Relaxed structures from a DFT study of Ti substituting for Mo at the coincidence interface of tetragonal MoSi2(110) with Ta-terminated WC-type TaN(0001)

They can include metastable forms and reference structures, such as a clean host or a free molecule. Learned potentials proposed many of the starting structures, and made any amorphous part.

A periodic cell (Mo23N27Si48Ta36Ti), relaxed in r2SCAN with the first 30 atoms held:
135
Lattice="9.0347 0 0 4.4959 7.8367 0 -0.1181 0.2051 24.6637" pbc="T T T"
Si 6.396 1.415 0.064
Si 6.456 6.654 0.063
N 3.025 5.264 20.648
N 9.002 5.301 20.585
N 1.533 2.676 20.651
N 4.552 2.669 20.668
N 7.564 2.652 20.658
N 6.036 5.262 20.691
N 4.522 7.891 20.704
N 7.547 7.896 20.689
N 10.575 7.888 20.663
Ta 10.449 4.485 22.004
Ta 9.118 1.787 22.111
Ta 3.07 1.867 22.112
Ta 4.491 4.326 22.139
Ta 7.537 4.374 22.051
Ta 9.072 7.039 22.062
Ta 12.073 6.965 22.113
Ta 6.097 1.79 22.206
Ta 6.049 6.993 22.217
Si 8.618 5.545 24.273
Si 1.763 1.58 24.407
Si 4.114 2.877 24.397
Si 8.509 3.006 24.384
Si 4.082 5.661 24.409
Si 10.723 6.897 24.375
Mo 4.014 0.326 24.519
Mo 8.524 0.362 24.508
Mo 10.94 4.186 24.495
Mo 6.291 4.3 24.497
Si 9.832 3.382 2.029
Si 5.267 0.748 2.141
Si 0.77 0.77 2.075
Mo 3.039 2.062 2.084
Mo 7.564 2.09 2.089
Si 5.293 3.389 2.073
Si 3.031 4.676 2.054
Si 7.551 4.685 2.066
Mo 5.272 5.991 2.1
Mo 9.81 5.981 2.056
Si 7.564 7.307 2.144
Si 12.054 7.299 2.075
Mo 8.686 0.097 4.343
Si 1.922 1.415 4.344
Si 4.145 2.7 4.345
Mo 6.42 4.013 4.341
Mo 10.936 4.016 4.34
Si 8.691 5.319 4.333
Si 10.917 6.611 4.33
Mo 4.174 0.088 4.36
Si 6.444 1.413 4.36
Si 8.678 2.704 4.358
Si 4.162 5.322 4.362
Si 6.393 6.615 4.364
Si 0.782 0.729 6.61
Si 5.28 0.727 6.63
Mo 3.038 2.033 6.616
Mo 7.555 2.033 6.608
Si 5.291 3.341 6.607
Si 9.829 3.342 6.619
Si 3.015 4.628 6.623
Si 7.527 4.634 6.597
Mo 5.283 5.953 6.61
Mo 9.799 5.953 6.599
Si 7.548 7.273 6.628
Si 12.075 7.269 6.596
Mo 6.412 3.967 8.845
Si 8.695 5.29 8.812
Si 10.902 6.569 8.813
Si 6.426 1.364 8.884
Si 8.68 2.658 8.886
Mo 10.933 3.974 8.89
Si 4.163 5.278 8.885
Si 6.407 6.587 8.886
Mo 8.663 7.891 8.901
Mo 13.195 7.896 8.853
Si 1.929 1.376 8.955
Si 4.146 2.66 8.969
Si 7.562 4.621 10.882
Si 12.028 7.214 10.882
Mo 7.554 1.985 11.116
Mo 5.309 5.899 11.119
Mo 9.783 5.908 11.089
Si 0.776 0.648 11.201
Si 5.319 0.621 11.222
Ti 3.036 2.067 11.199
Si 5.354 3.3 11.208
Si 9.751 3.349 11.229
Si 2.997 4.698 11.225
Si 7.572 7.167 11.252
Ta 7.539 4.466 13.404
Ta 12.083 7.084 13.403
Ta 5.983 1.833 13.503
Ta 9.111 1.856 13.503
Ta 4.458 4.426 13.487
Ta 10.63 4.431 13.521
Ta 6.033 7.124 13.523
Ta 9.074 7.11 13.536
Ta 3.052 1.797 13.736
N 7.557 2.703 14.914
N 6.036 5.323 14.919
N 9.066 5.323 14.929
N 1.522 2.717 15.004
N 4.563 2.725 15.011
N 3.043 5.318 14.963
N 4.533 7.94 14.955
N 7.539 7.881 15.031
N 10.563 7.941 14.964
Ta 7.549 4.438 16.337
Ta 3.041 1.818 16.436
Ta 6.06 1.829 16.382
Ta 9.058 1.83 16.378
Ta 4.546 4.444 16.378
Ta 10.558 4.443 16.372
Ta 6.035 7.04 16.393
Ta 9.054 7.041 16.385
Ta 12.065 7.055 16.359
N 1.525 2.686 17.822
N 4.557 2.688 17.835
N 7.553 2.686 17.805
N 3.035 5.307 17.803
N 6.041 5.301 17.811
N 9.045 5.297 17.79
N 4.527 7.906 17.816
N 7.533 7.901 17.836
N 10.563 7.914 17.811
Ta 9.066 1.803 19.246
Ta 7.54 4.42 19.215
Ta 10.553 4.422 19.216
Ta 9.043 7.035 19.231
Ta 12.063 7.027 19.243
Ta 3.039 1.803 19.268
Ta 6.059 1.802 19.263
Ta 4.538 4.42 19.255
Ta 6.034 7.029 19.276

A periodic cell (Mo23N27Si48Ta36Ti), relaxed in r2SCAN with the first 30 atoms held:
135
Lattice="9.0347 0 0 4.4959 7.8367 0 -0.1181 0.2051 24.6637" pbc="T T T"
Si 6.396 1.415 0.064
Si 6.456 6.654 0.063
N 3.025 5.264 20.648
N 9.002 5.301 20.585
N 1.533 2.676 20.651
N 4.552 2.669 20.668
N 7.564 2.652 20.658
N 6.036 5.262 20.691
N 4.522 7.891 20.704
N 7.547 7.896 20.689
N 10.575 7.888 20.663
Ta 10.449 4.485 22.004
Ta 9.118 1.787 22.111
Ta 3.07 1.867 22.112
Ta 4.491 4.326 22.139
Ta 7.537 4.374 22.051
Ta 9.072 7.039 22.062
Ta 12.073 6.965 22.113
Ta 6.097 1.79 22.206
Ta 6.049 6.993 22.217
Si 8.618 5.545 24.273
Si 1.763 1.58 24.407
Si 4.114 2.877 24.397
Si 8.509 3.006 24.384
Si 4.082 5.661 24.409
Si 10.723 6.897 24.375
Mo 4.014 0.326 24.519
Mo 8.524 0.362 24.508
Mo 10.94 4.186 24.495
Mo 6.291 4.3 24.497
Si 9.832 3.4 2.031
Si 0.771 0.787 2.075
Si 5.268 0.766 2.143
Mo 3.04 2.08 2.083
Mo 7.564 2.107 2.088
Si 5.294 3.406 2.075
Si 3.032 4.694 2.054
Si 7.552 4.703 2.067
Mo 5.272 6.009 2.102
Mo 9.811 5.998 2.056
Si 7.563 7.325 2.146
Si 12.055 7.316 2.078
Mo 8.686 0.132 4.346
Si 1.922 1.449 4.344
Si 4.145 2.735 4.345
Mo 6.421 4.047 4.342
Mo 10.936 4.05 4.34
Si 8.691 5.355 4.336
Si 10.918 6.646 4.333
Mo 4.173 0.123 4.359
Si 6.444 1.446 4.362
Si 8.68 2.739 4.358
Si 4.163 5.357 4.368
Si 6.394 6.65 4.368
Si 0.781 0.776 6.609
Si 5.282 0.776 6.635
Mo 3.039 2.083 6.612
Mo 7.555 2.082 6.612
Si 5.294 3.395 6.603
Si 9.828 3.394 6.623
Si 3.019 4.685 6.631
Si 7.53 4.687 6.599
Mo 5.286 6.004 6.616
Mo 9.799 6.007 6.595
Si 7.546 7.322 6.638
Si 12.077 7.318 6.604
Si 8.697 5.36 8.811
Si 10.9 6.634 8.818
Mo 4.176 0.137 8.891
Mo 8.71 0.128 8.871
Si 1.922 1.447 8.93
Si 6.426 1.42 8.887
Si 4.157 2.742 8.917
Si 8.681 2.724 8.889
Mo 6.411 4.024 8.855
Mo 10.921 4.043 8.861
Si 4.166 5.349 8.921
Si 6.418 6.653 8.927
Si 7.562 4.719 10.883
Si 12.03 7.274 10.894
Mo 7.558 2.026 11.117
Mo 3.034 2.204 11.132
Mo 9.772 5.967 11.105
Si 5.284 0.679 11.241
Si 5.413 3.362 11.235
Si 9.74 3.393 11.215
Si 2.991 4.788 11.239
Ti 5.308 5.939 11.174
Si 0.813 0.689 11.252
Si 7.541 7.323 11.331
Ta 7.535 4.446 13.399
Ta 12.053 7.072 13.424
Ta 6.007 1.831 13.516
Ta 9.079 1.85 13.51
Ta 4.466 4.41 13.474
Ta 10.626 4.406 13.518
Ta 3.057 1.693 13.634
Ta 6.02 7.045 13.562
Ta 9.064 7.047 13.559
N 7.548 2.666 14.923
N 6.029 5.288 14.931
N 9.06 5.292 14.936
N 1.535 2.674 14.973
N 4.535 2.679 14.992
N 3.039 5.293 14.953
N 7.536 7.848 15.042
N 4.513 7.916 14.962
N 10.56 7.915 14.965
Ta 7.545 4.411 16.344
Ta 3.037 1.793 16.413
Ta 6.048 1.805 16.383
Ta 9.058 1.805 16.377
Ta 4.536 4.414 16.373
Ta 10.556 4.415 16.365
Ta 6.03 7.017 16.403
Ta 9.048 7.018 16.393
Ta 12.059 7.033 16.363
N 1.526 2.668 17.814
N 4.547 2.669 17.828
N 7.549 2.668 17.805
N 3.032 5.288 17.8
N 6.036 5.282 17.812
N 9.043 5.278 17.791
N 4.523 7.891 17.82
N 7.53 7.889 17.836
N 10.558 7.899 17.814
Ta 9.064 1.795 19.246
Ta 7.538 4.41 19.217
Ta 10.551 4.412 19.214
Ta 9.041 7.027 19.232
Ta 12.061 7.018 19.244
Ta 3.037 1.795 19.262
Ta 6.056 1.794 19.262
Ta 4.535 4.41 19.253
Ta 6.032 7.021 19.278

A periodic cell (Mo23N27Si48Ta36Ti), relaxed in r2SCAN with the first 30 atoms held:
135
Lattice="9.0347 0 0 4.4959 7.8367 0 -0.1181 0.2051 24.6637" pbc="T T T"
Si 6.396 1.415 0.064
Si 6.456 6.654 0.063
N 3.025 5.264 20.648
N 9.002 5.301 20.585
N 1.533 2.676 20.651
N 4.552 2.669 20.668
N 7.564 2.652 20.658
N 6.036 5.262 20.691
N 4.522 7.891 20.704
N 7.547 7.896 20.689
N 10.575 7.888 20.663
Ta 10.449 4.485 22.004
Ta 9.118 1.787 22.111
Ta 3.07 1.867 22.112
Ta 4.491 4.326 22.139
Ta 7.537 4.374 22.051
Ta 9.072 7.039 22.062
Ta 12.073 6.965 22.113
Ta 6.097 1.79 22.206
Ta 6.049 6.993 22.217
Si 8.618 5.545 24.273
Si 1.763 1.58 24.407
Si 4.114 2.877 24.397
Si 8.509 3.006 24.384
Si 4.082 5.661 24.409
Si 10.723 6.897 24.375
Mo 4.014 0.326 24.519
Mo 8.524 0.362 24.508
Mo 10.94 4.186 24.495
Mo 6.291 4.3 24.497
Si 9.83 3.4 2.031
Si 0.769 0.787 2.075
Si 5.267 0.767 2.143
Mo 3.038 2.081 2.083
Mo 7.563 2.108 2.087
Si 5.292 3.407 2.075
Si 3.03 4.695 2.054
Si 7.55 4.704 2.067
Mo 5.27 6.009 2.1
Mo 9.809 5.998 2.056
Si 7.561 7.325 2.145
Si 12.053 7.317 2.078
Mo 8.683 0.132 4.343
Si 1.919 1.448 4.343
Si 4.144 2.735 4.343
Mo 6.417 4.049 4.34
Mo 10.934 4.049 4.343
Si 8.687 5.355 4.336
Si 10.915 6.647 4.332
Mo 4.17 0.124 4.355
Si 6.439 1.446 4.368
Si 8.675 2.739 4.36
Si 4.159 5.358 4.365
Si 6.393 6.652 4.372
Si 0.772 0.781 6.608
Si 5.276 0.774 6.639
Mo 3.033 2.084 6.612
Mo 7.553 2.086 6.608
Si 5.289 3.398 6.601
Si 9.819 3.393 6.625
Si 3.013 4.686 6.626
Si 7.527 4.684 6.6
Mo 5.277 6.004 6.61
Mo 9.796 6.005 6.591
Si 7.549 7.324 6.643
Si 12.072 7.316 6.602
Si 8.684 5.374 8.816
Si 10.884 6.649 8.819
Mo 8.698 0.127 8.873
Si 1.919 1.44 8.931
Si 6.396 1.414 8.885
Si 4.154 2.732 8.915
Si 8.669 2.726 8.889
Mo 6.404 4.031 8.859
Mo 10.922 4.052 8.879
Si 4.158 5.347 8.889
Si 6.423 6.669 8.896
Ti 4.153 0.135 8.966
Si 7.554 4.725 10.889
Si 12.013 7.29 10.893
Mo 7.547 2.044 11.131
Mo 3.003 2.24 11.14
Mo 5.302 5.966 11.14
Mo 9.773 5.971 11.123
Si 0.78 0.707 11.228
Si 5.382 3.381 11.215
Si 9.726 3.403 11.212
Si 2.998 4.795 11.225
Si 5.261 0.706 11.277
Si 7.551 7.363 11.362
Ta 7.54 4.441 13.405
Ta 12.083 7.072 13.416
Ta 6.021 1.84 13.518
Ta 9.092 1.852 13.508
Ta 4.45 4.419 13.487
Ta 10.64 4.406 13.508
Ta 3.064 1.676 13.628
Ta 6.01 7.045 13.567
Ta 9.086 7.03 13.574
N 7.56 2.671 14.922
N 6.03 5.29 14.932
N 9.066 5.284 14.941
N 1.545 2.672 14.975
N 4.539 2.679 14.982
N 3.04 5.29 14.958
N 7.539 7.842 15.041
N 4.525 7.914 14.965
N 10.567 7.919 14.964
Ta 7.549 4.411 16.345
Ta 3.04 1.791 16.412
Ta 6.053 1.805 16.383
Ta 9.065 1.804 16.378
Ta 4.541 4.412 16.373
Ta 10.562 4.411 16.364
Ta 6.035 7.016 16.406
Ta 9.052 7.016 16.395
Ta 12.064 7.032 16.363
N 1.529 2.667 17.813
N 4.551 2.668 17.827
N 7.553 2.668 17.805
N 3.034 5.287 17.8
N 6.04 5.28 17.813
N 9.046 5.276 17.791
N 4.527 7.891 17.82
N 7.533 7.889 17.836
N 10.562 7.898 17.814
Ta 9.066 1.794 19.246
Ta 7.54 4.41 19.217
Ta 10.553 4.411 19.214
Ta 9.043 7.026 19.233
Ta 12.063 7.018 19.244
Ta 3.039 1.795 19.262
Ta 6.059 1.794 19.262
Ta 4.537 4.41 19.253
Ta 6.034 7.02 19.279

A periodic cell (Mo23N27Si48Ta36Ti), relaxed in r2SCAN with the first 30 atoms held:
135
Lattice="9.0347 0 0 4.4959 7.8367 0 -0.1181 0.2051 24.6637" pbc="T T T"
Si 6.396 1.415 0.064
Si 6.456 6.654 0.063
N 3.025 5.264 20.648
N 9.002 5.301 20.585
N 1.533 2.676 20.651
N 4.552 2.669 20.668
N 7.564 2.652 20.658
N 6.036 5.262 20.691
N 4.522 7.891 20.704
N 7.547 7.896 20.689
N 10.575 7.888 20.663
Ta 10.449 4.485 22.004
Ta 9.118 1.787 22.111
Ta 3.07 1.867 22.112
Ta 4.491 4.326 22.139
Ta 7.537 4.374 22.051
Ta 9.072 7.039 22.062
Ta 12.073 6.965 22.113
Ta 6.097 1.79 22.206
Ta 6.049 6.993 22.217
Si 8.618 5.545 24.273
Si 1.763 1.58 24.407
Si 4.114 2.877 24.397
Si 8.509 3.006 24.384
Si 4.082 5.661 24.409
Si 10.723 6.897 24.375
Mo 4.014 0.326 24.519
Mo 8.524 0.362 24.508
Mo 10.94 4.186 24.495
Mo 6.291 4.3 24.497
Si 9.834 3.4 2.032
Si 0.773 0.787 2.075
Si 5.271 0.767 2.143
Mo 3.043 2.081 2.083
Mo 7.567 2.107 2.088
Si 5.296 3.407 2.076
Si 3.034 4.694 2.054
Si 7.554 4.703 2.066
Mo 5.274 6.009 2.101
Mo 9.813 5.999 2.056
Si 7.566 7.326 2.145
Si 12.057 7.317 2.079
Mo 8.692 0.131 4.346
Si 1.926 1.449 4.344
Si 4.151 2.735 4.345
Mo 6.425 4.049 4.342
Mo 10.941 4.05 4.34
Si 8.696 5.354 4.337
Si 10.922 6.646 4.333
Mo 4.178 0.123 4.359
Si 6.45 1.447 4.366
Si 8.684 2.739 4.361
Si 4.167 5.357 4.365
Si 6.4 6.65 4.365
Si 0.786 0.78 6.611
Si 5.291 0.777 6.641
Mo 3.046 2.083 6.611
Mo 7.562 2.082 6.613
Si 5.304 3.391 6.603
Si 9.832 3.393 6.629
Si 3.023 4.684 6.624
Si 7.537 4.684 6.601
Mo 5.293 6.004 6.616
Mo 9.804 6.008 6.595
Si 7.554 7.324 6.633
Si 12.082 7.32 6.604
Si 8.704 5.362 8.816
Si 10.906 6.633 8.816
Mo 4.168 0.13 8.892
Mo 8.719 0.123 8.872
Si 6.44 1.42 8.909
Si 1.929 1.451 8.935
Si 4.163 2.742 8.912
Si 8.688 2.731 8.923
Mo 6.413 4.029 8.86
Mo 10.948 4.057 8.855
Si 4.17 5.347 8.89
Si 6.425 6.659 8.901
Si 7.567 4.719 10.89
Si 12.024 7.28 10.893
Mo 3.038 2.227 11.131
Mo 5.324 5.973 11.13
Mo 9.78 5.971 11.108
Si 0.812 0.712 11.246
Si 5.313 0.681 11.247
Ti 7.567 2.023 11.161
Si 5.404 3.386 11.235
Si 9.731 3.393 11.228
Si 3.005 4.787 11.225
Si 7.564 7.357 11.334
Ta 7.541 4.428 13.409
Ta 12.069 7.067 13.421
Ta 5.999 1.851 13.5
Ta 9.078 1.855 13.498
Ta 4.44 4.41 13.491
Ta 10.636 4.404 13.515
Ta 3.043 1.676 13.629
Ta 6.003 7.027 13.569
Ta 9.069 7.043 13.563
N 7.548 2.676 14.924
N 6.024 5.289 14.936
N 9.058 5.289 14.938
N 1.533 2.673 14.975
N 4.527 2.678 14.984
N 3.032 5.289 14.959
N 7.533 7.843 15.04
N 4.515 7.904 14.964
N 10.556 7.918 14.962
Ta 7.543 4.411 16.346
Ta 3.033 1.791 16.411
Ta 6.046 1.804 16.38
Ta 9.056 1.803 16.377
Ta 4.534 4.411 16.373
Ta 10.555 4.411 16.365
Ta 6.028 7.015 16.405
Ta 9.046 7.016 16.392
Ta 12.056 7.032 16.363
N 1.524 2.666 17.813
N 4.546 2.667 17.827
N 7.547 2.666 17.806
N 3.029 5.287 17.801
N 6.035 5.28 17.814
N 9.041 5.277 17.791
N 4.521 7.89 17.82
N 7.529 7.888 17.836
N 10.557 7.899 17.813
Ta 9.064 1.794 19.245
Ta 7.538 4.409 19.217
Ta 10.55 4.411 19.214
Ta 9.04 7.026 19.232
Ta 12.06 7.017 19.244
Ta 3.036 1.794 19.261
Ta 6.056 1.793 19.261
Ta 4.535 4.409 19.253
Ta 6.031 7.02 19.278

A periodic cell (Mo23N27Si48Ta36Ti), relaxed in r2SCAN with the first 30 atoms held:
135
Lattice="9.0347 0 0 4.4959 7.8367 0 -0.1181 0.2051 24.6637" pbc="T T T"
Si 6.396 1.415 0.064
Si 6.456 6.654 0.063
N 3.025 5.264 20.648
N 9.002 5.301 20.585
N 1.533 2.676 20.651
N 4.552 2.669 20.668
N 7.564 2.652 20.658
N 6.036 5.262 20.691
N 4.522 7.891 20.704
N 7.547 7.896 20.689
N 10.575 7.888 20.663
Ta 10.449 4.485 22.004
Ta 9.118 1.787 22.111
Ta 3.07 1.867 22.112
Ta 4.491 4.326 22.139
Ta 7.537 4.374 22.051
Ta 9.072 7.039 22.062
Ta 12.073 6.965 22.113
Ta 6.097 1.79 22.206
Ta 6.049 6.993 22.217
Si 8.618 5.545 24.273
Si 1.763 1.58 24.407
Si 4.114 2.877 24.397
Si 8.509 3.006 24.384
Si 4.082 5.661 24.409
Si 10.723 6.897 24.375
Mo 4.014 0.326 24.519
Mo 8.524 0.362 24.508
Mo 10.94 4.186 24.495
Mo 6.291 4.3 24.497
Si 9.834 3.398 2.03
Si 0.772 0.785 2.075
Si 5.27 0.765 2.142
Mo 3.042 2.079 2.083
Mo 7.566 2.106 2.087
Si 5.296 3.405 2.075
Si 3.033 4.693 2.054
Si 7.554 4.702 2.066
Mo 5.274 6.007 2.101
Mo 9.812 5.997 2.056
Si 7.565 7.324 2.145
Si 12.056 7.315 2.079
Mo 8.69 0.128 4.344
Si 1.925 1.446 4.343
Si 4.149 2.732 4.343
Mo 6.424 4.045 4.341
Mo 10.94 4.045 4.339
Si 8.694 5.351 4.337
Si 10.921 6.643 4.334
Mo 4.176 0.121 4.358
Si 6.448 1.443 4.361
Si 8.682 2.736 4.358
Si 4.165 5.354 4.364
Si 6.397 6.646 4.365
Si 0.783 0.772 6.608
Si 5.287 0.77 6.631
Mo 3.043 2.077 6.616
Mo 7.56 2.076 6.609
Si 5.301 3.389 6.601
Si 9.831 3.391 6.622
Si 3.019 4.68 6.622
Si 7.537 4.682 6.607
Mo 5.29 5.999 6.612
Mo 9.803 6.003 6.591
Si 7.553 7.317 6.63
Si 12.079 7.313 6.611
Mo 6.414 4.02 8.849
Si 8.705 5.357 8.832
Si 10.898 6.623 8.837
Mo 4.172 0.127 8.893
Mo 8.717 0.119 8.867
Si 1.923 1.438 8.936
Si 6.434 1.416 8.886
Si 4.168 2.737 8.916
Si 8.683 2.716 8.889
Mo 10.935 4.043 8.864
Si 4.172 5.339 8.889
Si 6.421 6.648 8.899
Si 7.586 4.715 10.887
Si 12.014 7.261 10.89
Mo 7.558 2.02 11.125
Mo 3.047 2.204 11.125
Mo 5.33 5.954 11.134
Si 0.799 0.687 11.244
Si 5.409 3.371 11.223
Si 9.745 3.391 11.224
Si 3.016 4.779 11.242
Ti 9.794 5.943 11.151
Si 5.295 0.653 11.255
Si 7.577 7.334 11.332
Ta 7.533 4.438 13.412
Ta 12.108 7.082 13.421
Ta 6.01 1.836 13.512
Ta 9.085 1.85 13.518
Ta 4.459 4.417 13.492
Ta 10.617 4.417 13.499
Ta 3.04 1.693 13.628
Ta 6.01 7.043 13.569
Ta 9.048 7.046 13.56
N 7.551 2.669 14.925
N 6.025 5.294 14.936
N 9.057 5.289 14.938
N 1.536 2.68 14.985
N 4.533 2.679 14.977
N 3.034 5.294 14.953
N 4.521 7.915 14.972
N 7.533 7.852 15.046
N 10.562 7.923 14.957
Ta 7.545 4.412 16.347
Ta 3.034 1.794 16.412
Ta 6.048 1.806 16.38
Ta 9.06 1.808 16.382
Ta 4.536 4.415 16.373
Ta 10.557 4.416 16.364
Ta 6.031 7.019 16.409
Ta 9.047 7.019 16.391
Ta 12.058 7.035 16.362
N 1.527 2.67 17.815
N 4.548 2.67 17.827
N 7.549 2.669 17.806
N 3.03 5.29 17.799
N 6.037 5.282 17.814
N 9.044 5.28 17.792
N 4.523 7.892 17.822
N 7.53 7.89 17.837
N 10.558 7.9 17.812
Ta 9.065 1.795 19.247
Ta 7.539 4.411 19.218
Ta 10.552 4.413 19.214
Ta 9.041 7.027 19.232
Ta 12.061 7.018 19.244
Ta 3.037 1.796 19.262
Ta 6.057 1.794 19.261
Ta 4.535 4.41 19.253
Ta 6.032 7.021 19.28

A periodic cell (Mo23N27Si48Ta36Ti), relaxed in r2SCAN with the first 30 atoms held:
135
Lattice="9.0347 0 0 4.4959 7.8367 0 -0.1181 0.2051 24.6637" pbc="T T T"
Si 6.396 1.415 0.064
Si 6.456 6.654 0.063
N 3.025 5.264 20.648
N 9.002 5.301 20.585
N 1.533 2.676 20.651
N 4.552 2.669 20.668
N 7.564 2.652 20.658
N 6.036 5.262 20.691
N 4.522 7.891 20.704
N 7.547 7.896 20.689
N 10.575 7.888 20.663
Ta 10.449 4.485 22.004
Ta 9.118 1.787 22.111
Ta 3.07 1.867 22.112
Ta 4.491 4.326 22.139
Ta 7.537 4.374 22.051
Ta 9.072 7.039 22.062
Ta 12.073 6.965 22.113
Ta 6.097 1.79 22.206
Ta 6.049 6.993 22.217
Si 8.618 5.545 24.273
Si 1.763 1.58 24.407
Si 4.114 2.877 24.397
Si 8.509 3.006 24.384
Si 4.082 5.661 24.409
Si 10.723 6.897 24.375
Mo 4.014 0.326 24.519
Mo 8.524 0.362 24.508
Mo 10.94 4.186 24.495
Mo 6.291 4.3 24.497
Si 9.83 3.402 2.031
Si 0.769 0.789 2.075
Si 5.267 0.769 2.143
Mo 3.04 2.082 2.083
Mo 7.563 2.109 2.087
Si 5.293 3.409 2.075
Si 3.031 4.698 2.054
Si 7.551 4.705 2.066
Mo 5.271 6.011 2.1
Mo 9.809 6.002 2.057
Si 7.562 7.328 2.145
Si 12.054 7.318 2.078
Mo 8.684 0.136 4.343
Si 1.919 1.454 4.341
Si 4.144 2.742 4.342
Mo 6.419 4.053 4.339
Mo 10.935 4.054 4.334
Si 8.689 5.358 4.335
Si 10.917 6.649 4.332
Mo 4.171 0.129 4.363
Si 6.443 1.451 4.362
Si 8.68 2.745 4.364
Si 4.158 5.36 4.372
Si 6.392 6.655 4.365
Si 0.777 0.781 6.606
Si 5.282 0.785 6.635
Mo 3.036 2.088 6.61
Mo 7.549 2.087 6.606
Si 5.295 3.398 6.599
Si 9.827 3.404 6.626
Si 3.007 4.688 6.633
Si 7.526 4.696 6.599
Mo 5.287 6.013 6.609
Mo 9.794 6.016 6.593
Si 7.543 7.329 6.633
Si 12.071 7.329 6.602
Si 8.699 5.363 8.817
Si 10.9 6.633 8.821
Mo 4.16 0.145 8.91
Mo 8.702 0.133 8.872
Si 6.422 1.436 8.884
Si 1.913 1.462 8.927
Si 8.688 2.745 8.888
Si 4.148 2.76 8.911
Mo 6.409 4.04 8.857
Ti 10.928 4.054 8.934
Si 4.143 5.348 8.881
Si 6.409 6.665 8.897
Si 7.553 4.745 10.889
Si 12.011 7.305 10.894
Mo 7.534 2.036 11.127
Mo 3.028 2.231 11.142
Mo 5.32 5.981 11.14
Mo 9.767 5.987 11.124
Si 0.795 0.709 11.233
Si 5.28 0.702 11.241
Si 5.391 3.384 11.216
Si 9.727 3.403 11.247
Si 3.003 4.797 11.251
Si 7.549 7.359 11.332
Ta 7.536 4.433 13.402
Ta 12.076 7.06 13.417
Ta 6.014 1.831 13.514
Ta 9.09 1.849 13.509
Ta 4.447 4.404 13.489
Ta 10.63 4.409 13.526
Ta 3.054 1.671 13.631
Ta 6.007 7.034 13.567
Ta 9.072 7.036 13.562
N 7.553 2.665 14.92
N 6.027 5.286 14.933
N 9.062 5.287 14.94
N 1.54 2.668 14.977
N 4.533 2.676 14.982
N 3.039 5.287 14.959
N 7.535 7.839 15.044
N 4.524 7.908 14.965
N 10.563 7.913 14.963
Ta 7.546 4.407 16.345
Ta 3.037 1.789 16.414
Ta 6.05 1.801 16.382
Ta 9.061 1.802 16.378
Ta 4.538 4.41 16.374
Ta 10.558 4.41 16.367
Ta 6.032 7.014 16.406
Ta 9.049 7.015 16.394
Ta 12.061 7.03 16.363
N 1.527 2.665 17.814
N 4.549 2.667 17.828
N 7.55 2.666 17.805
N 3.032 5.286 17.8
N 6.038 5.278 17.813
N 9.043 5.275 17.792
N 4.524 7.889 17.82
N 7.531 7.887 17.836
N 10.56 7.897 17.813
Ta 9.065 1.793 19.246
Ta 7.539 4.409 19.217
Ta 10.552 4.41 19.215
Ta 9.041 7.025 19.233
Ta 12.062 7.017 19.244
Ta 3.038 1.794 19.262
Ta 6.057 1.793 19.262
Ta 4.536 4.409 19.253
Ta 6.033 7.019 19.279
